formula & symmetry & system & method & remark & surface energy [J/m2] \\
\hline
CuAuSn & I4/mmm & (112) surface plane & r2SCAN meta-GGA & - & 0.76 \\
Bi$_{8}$Se$_{3}$ & R$\bar{3}$m & (01$\bar{1}$5) surface plane & r²SCAN+rVV10 & - & 0.49 \\
BaRh$_{3}$Sn$_{2}$ & P6/mmm & (10$\bar{1}$0) surface plane, terminated at a different atomic plane & r2SCAN meta-GGA & - & 1.33 \\
rock-salt magnesium selenide & - & (100) surface plane & r2SCAN meta-GGA & - & 0.40 \\
Nd$_{2}$Fe$_{15}$Co$_{2}$ & R$\bar{3}$m & (11$\bar{2}$3) surface plane & r2SCAN meta-GGA & - & 1.90 \\
HoTa$_{7}$O$_{19}$ & P$\bar{6}$c2 & (10$\bar{1}$0) surface plane & r2SCAN meta-GGA & - & 1.22 \\
TlSeS & C2 & (11-1) surface & r²SCAN+rVV10 & - & 0.29 \\
Fe$_{8}$Co & I4/mmm & (110) surface plane & r2SCAN meta-GGA & - & 2.57 \\
FeSb2O6 & P42/mnm & (110) surface & r2SCAN meta-GGA & - & 0.79 \\
hexagonal FeGe & P6/mmm & (0001) surface & r2SCAN meta-GGA & - & 1.13 \\
POBr3 & Pnma & (121) surface & r²SCAN+rVV10 & - & 0.13 \\
CaNbO$_{3}$ & Pnma & (101) surface plane & r2SCAN meta-GGA & - & 1.35 \\
Mg$_{2}$Si$_{5}$N$_{8}$ & Cc & (11$\bar{1}$) surface plane & r²SCAN+rVV10 & may be polar & 2.58 \\
Mn$_{5}$Ga$_{3}$ & Cmmm & (221) surface plane & r2SCAN meta-GGA & - & 1.29 \\
TiFeNi$_{14}$ & P4/mmm & (001) surface plane & r2SCAN meta-GGA & - & 2.50 \\
MnFe$_{2}$Ga$_{3}$ & Cmmm & (151) surface plane & r2SCAN meta-GGA & - & 1.43 \\
BaSn3S4 & Pm & (110) surface & r2SCAN meta-GGA & perhaps lowered by a distortion & 0.29 \\
Y$_{3}$Ni$_{2}$Ga$_{7}$ & Cmmm & (010) surface plane, spin-unpolarized & r2SCAN meta-GGA & - & 0.98 \\
CaBe$_{2}$As$_{2}$ & P$\bar{3}$m1 & (10$\bar{1}$1) surface plane & r2SCAN meta-GGA & - & 0.47 \\
RbZn4As3 & P4/mmm & (001) surface & r2SCAN meta-GGA & may be polar & 0.72 \\
C$_{4}$S$_{2}$F$_{12}$ & P2$_{1}$/c & (010) surface plane & r²SCAN+D4 & - & 0.09 \\
ordered AlAs$_{0.5}$P$_{0.5}$ & I$\bar{4}$2d & (102) surface plane & r²SCAN+rVV10 & - & 1.07 \\
Zr$_{3}$TaGa$_{2}$N$_{2}$ & P3m1 & (10$\bar{1}$0) surface plane & r2SCAN meta-GGA & - & 1.52 \\
Sc$_{2}$CoZn & P4/mmm & (001) surface plane & r2SCAN meta-GGA & - & 1.46 \\